formula	symmetry	theory	result
Cs3AgSe	P21/m, monoclinic	r2SCAN+rVV10 shifted to the HSE06 gap	calculated optical absorption onset relative to Eg 0.19 eV; direct absorption coefficient at 589 nm 7.1 per μm
Sr2Bi2O2Te3	C2/m	r2SCAN shifted to the HSE06 gap+SOC	calculated optical absorption onset relative to Eg 0.05 eV; direct absorption coefficient at 589 nm 58 per μm
Ca4TaN4	P-1, triclinic	r2SCAN shifted to the HSE06 gap	calculated optical absorption onset relative to Eg 0.14 eV; energy at which direct absorption first reaches 10 per micrometre 1.43 eV; direct absorption coefficient at 589 nm 7.9 per μm; ideal solar conversion efficiency of a 0.5 micron thick PV cell without phonon-assisted absorption 27.5 %
K2Hg2NiBr8	C2/m, monoclinic	r2SCAN+U+rVV10 shifted to the HSE06 gap	calculated optical absorption onset relative to Eg 0.41 eV; energy at which direct absorption first reaches 10 per micrometre 3.78 eV; direct absorption coefficient at 589 nm 0.00 per μm; ideal solar conversion efficiency of a 0.5 micron thick PV cell without phonon-assisted absorption 3.8 %
KNa3Au2As2	Pm, monoclinic	r2SCAN shifted to the HSE06 gap	calculated optical absorption onset relative to Eg 0.35 eV; direct absorption coefficient at 589 nm 22 per μm
K2NiI2Br2	Fmmm, orthorhombic	r2SCAN+U+rVV10 shifted to the HSE06 gap	calculated optical absorption onset relative to Eg 0.30 eV; ideal solar conversion efficiency of a 0.5 micron thick PV cell without phonon-assisted absorption 13.1 %
Mn(CO3)(O2)	P1, triclinic	r2SCAN+U+rVV10 shifted to the HSE06 gap	calculated optical absorption onset relative to Eg 0.18 eV; energy at which direct absorption first reaches 10 per micrometre 2.41 eV; direct absorption coefficient at 589 nm 0.00 per μm; ideal solar conversion efficiency of a 0.5 micron thick PV cell without phonon-assisted absorption 13.9 %
Ba3CeNp2O9	P-3m1, trigonal	r2SCAN shifted to the HSE06 gap	calculated optical absorption onset relative to Eg 0.26 eV; energy at which direct absorption first reaches 10 per micrometre 2.64 eV; direct absorption coefficient at 589 nm 0.00 per μm; ideal solar conversion efficiency of a 0.5 micron thick PV cell without phonon-assisted absorption 9.7 %
C12H16I3KMnO15	P1, triclinic	r2SCAN+U+rVV10 shifted to the HSE06 gap	calculated optical absorption onset relative to Eg 0.55 eV; ideal solar conversion efficiency of a 0.5 micron thick PV cell without phonon-assisted absorption 3.5 %
K6Br5	C2/m, monoclinic	r2SCAN+rVV10 shifted to the HSE06 gap	calculated optical absorption onset relative to Eg 0.22 eV; energy at which direct absorption first reaches 10 per micrometre 1.04 eV; direct absorption coefficient at 589 nm 25 per μm; ideal solar conversion efficiency of a 0.5 micron thick PV cell without phonon-assisted absorption 12.5 %
Fe3(AsO4)2(O2)4	P-1, triclinic	r2SCAN+U shifted to the HSE06 gap	calculated optical absorption onset relative to Eg 0.01 eV; energy at which direct absorption first reaches 10 per micrometre 1.13 eV; direct absorption coefficient at 589 nm 4.3 per μm; ideal solar conversion efficiency of a 0.5 micron thick PV cell without phonon-assisted absorption 33.0 %
Cs8Br3Cl4	C2/m, monoclinic	r2SCAN+rVV10 shifted to the HSE06 gap	calculated optical absorption onset relative to Eg 0.20 eV; energy at which direct absorption first reaches 10 per micrometre 0.93 eV; direct absorption coefficient at 589 nm 4.7 per μm; ideal solar conversion efficiency of a 0.5 micron thick PV cell without phonon-assisted absorption 12.6 %
Rb2Sc2UTe6	C2/m, monoclinic	r2SCAN+rVV10 shifted to the HSE06 gap	calculated optical absorption onset relative to Eg 0.09 eV; direct absorption coefficient at 589 nm 0.75 per μm
CsVS3	P-1, triclinic	r2SCAN+rVV10 shifted to the HSE06 gap	calculated optical absorption onset relative to Eg 0.04 eV; energy at which direct absorption first reaches 10 per micrometre 1.71 eV; direct absorption coefficient at 589 nm 12 per μm; ideal solar conversion efficiency of a 0.5 micron thick PV cell without phonon-assisted absorption 29.7 %
MgRhAsO6	P-31c, trigonal	r2SCAN shifted to the HSE06 gap	calculated optical absorption onset relative to Eg 0.34 eV; energy at which direct absorption first reaches 10 per micrometre 1.12 eV; direct absorption coefficient at 589 nm 22 per μm; ideal solar conversion efficiency of a 0.5 micron thick PV cell without phonon-assisted absorption 18.5 %
Na2CrF8	C2/m	r2SCAN shifted to the HSE06 gap	calculated optical absorption onset relative to Eg 0.08 eV; energy at which direct absorption first reaches 10 per micrometre 3.08 eV; direct absorption coefficient at 589 nm 0.00 per μm; ideal solar conversion efficiency of a 0.5 micron thick PV cell without phonon-assisted absorption 10.5 %